DFT results

ωB97X-D3(BJ) run on the reactant complex of the gas-phase ligand exchange ZrCl4 + Ga(CH3)3 → Zr(CH3)Cl3 + Ga(CH3)2Cl, singlet finished: Zr-Cl bond length (bond that breaks during the reaction) = 2.53 Å, zirconium-chlorine bond order from Mayer analysis for the bond that the reaction breaks = 0.65, Ga-C bond length (bond that breaks during the reaction) = 2.03 Å, gallium-carbon bond order from Mayer analysis for the bond that the reaction breaks = 0.81, Zr–C separation for the bond created by the reaction = 2.69 Å, bond order (Mayer) of the Zr–C bond formed on going from reactants to products = 0.31
ωB97X-D3(BJ) run on transition state for the gas-phase ligand-exchange reaction ZrCl4 + BBr3 → ZrBrCl3 + BBr2Cl, elementary reaction 2 of 2 in the spin-singlet route finished: Zr-Cl bond length (bond that breaks during the reaction) = 3.72 Å, zirconium-chlorine bond order from Mayer analysis for the bond that the reaction breaks = 0.06, B-Br bond length (bond that breaks during the reaction) = 2.11 Å, boron-bromine bond order from Mayer analysis for the bond that the reaction breaks = 0.78, Zr–Br separation for the bond created by the reaction = 2.69 Å, bond order (Mayer) of the Zr–Br bond formed on going from reactants to products = 0.64